DFT results

O on N's site next to a vacancy of N in wurtzite AlN (P63mc) (charge +1, spin 1/2, about Cs symmetry, nucleus: N with 4 Al at 1.88 to 1.90 Å, 3.56 Å from the atom with the most spin, mean of 2 alike) was studied in DD-PBE0 on HSE06 geometries, where its isotropic ¹⁴N hfcc equals 11.5 MHz, its ¹⁴N anisotropic hyperfine constant b (A∥ = a + 2b) equals 1.32 MHz, its C_Q(¹⁴N) equals -0.32 MHz and its spin density integrated over the atom's Voronoi cell equals 0.030 electrons.
C on N's site next to a vacancy of N in β-Si3N4 (P63/m) (charge -1, spin 1/2, on the N site with 3 Si at a mean 1.73 Å and the N site with 3 Si at a mean 1.74 Å, about Cs symmetry, nucleus: N with 3 Si at 1.72 to 1.77 Å, 1.77 Å from the atom with the most spin) was studied in DD-PBE0 on HSE06 geometries, where its isotropic ¹⁴N hfcc equals 32.8 MHz, its ¹⁴N anisotropic hyperfine constant b (A∥ = a + 2b) equals 3.82 MHz, its C_Q(¹⁴N) equals -2.28 MHz and its spin density integrated over the atom's Voronoi cell equals 0.081 electrons.
A vacancy–fluorine defect pair (V_Ga–F_i) in α-gallium nitride (charge -1, spin 1/2, about C1 symmetry, nucleus: N with 3 Ga at 1.91 to 1.93 Å, with the most spin) was studied in DD-PBE0 on HSE06 geometries, where its isotropic ¹⁴N hfcc equals 33.7 MHz, its ¹⁴N anisotropic hyperfine constant b (A∥ = a + 2b) equals 38.3 MHz, its C_Q(¹⁴N) equals 3.86 MHz and its spin density integrated over the atom's Voronoi cell equals 0.819 electrons.
A hydrogen–hydrogen defect pair (H_i–H_i) in disilicon dinitride oxide (Cmc2_1, orthorhombic) (charge +1, spin 1/2, about C1 symmetry, nucleus: N with 1 H at 1.06 Å and 3 Si at 1.82 to 1.84 Å, 2.55 Å from the atom with the most spin) was studied in PBEsol on HSE06 geometries (remark: this charge is never the stable one), where its isotropic ¹⁴N hfcc equals 11.9 MHz, its ¹⁴N anisotropic hyperfine constant b (A∥ = a + 2b) equals 3.42 MHz, its C_Q(¹⁴N) equals 1.00 MHz and its spin density integrated over the atom's Voronoi cell equals 0.054 electrons.